Formula	Space group	Functional	Cell volume per atom [Å³ per atom]
Ag2CdGeSe2Te2	P1, #1	DFT-HSE06	29